Calculated properties

compound, symmetry, case, functional, result
tetragonal Ir4Cu, I4/m, "Ag atom occupying an Ir lattice site, dopant: Ag, 25%", rev-vdW-DF2, DOS within ~0.4 eV of E_F 1.012 states/eV per atom
monoclinic Ta3TiC3Si, Cm, "neutral C vacancy (next to 4 Ta and 1 Ti), 24-atom host supercell", HSE12s, DOS within ~0.4 eV of E_F 0.298 states/eV per atom
hexagonal Zr2RuGa3, P63/mmc, -, r2SCAN, DOS within ~0.4 eV of E_F 0.658 states/eV per atom
IrRhCoAl3, P4mm, "Pt substituting for Ir, 1 in 4", HSE06, DOS within ~0.4 eV of E_F 0.164 states/eV per atom; spin polarization P close to the Fermi level 27.02 %; total magnetic moment per cell 3.816 Bohr magnetons; maximum site-projected spin moment 1.363 Bohr magnetons
orthorhombic La2Pt4PdGa3, C222, "Sn atom occupying a Ga lattice site (8-fold site), site fraction 1/9", r2SCAN, DOS within ~0.4 eV of E_F 0.459 states/eV per atom
tetragonal TiRuAl5, P4/mmm, "Co atom occupying a Ru lattice site, site fraction 1/4", PBEsol, DOS within ~0.4 eV of E_F 0.431 states/eV per atom
RhCo3Ni2, Pm, -, r²SCAN+rVV10, DOS within ~0.4 eV of E_F 0.843 states/eV per atom; spin polarization P close to the Fermi level -63.55 %; maximum site-projected spin moment 2.039 Bohr magnetons
hexagonal Ti2TaB6, P6/mmm, "Ga atom occupying a B lattice site, site fraction 1/18", PBEsol, DOS within ~0.4 eV of E_F 0.231 states/eV per atom